formula	theory	remark	result
film of MnTa on a-Al$_2$O$_3$	r²SCAN with HSE06 band edges	a learned potential made the glass; doubtful	barrier height Φ$_{Bp}$ 4.37 eV
hexagonal WSe$_2$(0001) grown on cubic CaO(100)	r²SCAN+rVV10	-	work of separation per unit area 0.389 J m-2; shortest interatomic distance across the interface 3.22 Å; interface dipole barrier 0.258 eV